Simulation summary

HSE06 hybrid DFT gives Ba2Ca2Au4As3P (Cm) a formation energy of -0.99 eV/atom.
PET-OMAD-S (machine-learned potential) predicts that LaPdIn2 (No. 225) has a formation energy of -0.48 eV/atom.
WC gives SrLaPd4As4 (No. 65) (remark: doubtful: it includes the strain energy of another functional's geometry) a formation energy of -0.86 eV/atom.
r2SCAN meta-GGA predicts that HfSH2 (No. 160) has a formation energy of -1.01 eV/atom.